Calculated properties

According to r2SCAN+rVV10, EtOH adsorbed on hydroxylated monoclinic HfO2(-111), with 2.3 terminal OH, 2.3 bridging OH and 2.3 H2O per nm² (adsorbed as the whole molecule, 0.76 per square nanometre) has an E_def(surface) of 0.20 eV, an adsorbate contribution to the deformation energy of 0.04 eV, an adsorbate-surface interaction energy relative to the deformed fragments of -1.50 eV and an E_c^nl contribution to E_ads of -0.26 eV.
According to r2SCAN+rVV10, Pt(MeCp)Me3 adsorbed on fluorinated wurtzite ZnO(10-10), with 11.9 F per nm² (coverage 0.75 per nm², intact) (remark: the surface is metastable, as it has a lower form; a bond of the surface opens) has an E_def(surface) of 0.93 eV, an adsorbate contribution to the deformation energy of 0.24 eV, an adsorbate-surface interaction energy relative to the deformed fragments of -2.20 eV and an E_c^nl contribution to E_ads of -0.47 eV.